Computed values

Task: estimate the r²SCAN result for Al2YbSi2O8 (space group P-3c1, No. 165).
Answer: interband ε2 (0.5 eV) 0.05, interband ε2 (0.75 eV) 0.03, interband ε2 (1 eV) 0.02, interband ε2 (1.25 eV) 0.02, interband ε2 (1.5 eV) 0.02 and interband ε2 (2 eV) 0.05

Task: estimate the r²SCAN result for Al4IrYGe2 (space group R-3m, No. 166).
Answer: interband ε2 (3 eV) 13 and interband ε2 (5 eV) 9.6

Q: What does r²SCAN give for Ni2Mg4La (space group Cmmm, No. 65)?
A: The interband ε2 (0.5 eV) is 116, the interband ε2 (0.75 eV) is 56, the interband ε2 (1 eV) is 29, the interband ε2 (1.25 eV) is 25, the interband ε2 (1.5 eV) is 27 and the interband ε2 (2 eV) is 18.

Q: What does r²SCAN give for Ga3Lu5 (space group P63/mcm, No. 193)?
A: The interband ε2 (3 eV) is 8.4 and the interband ε2 (5 eV) is 7.0.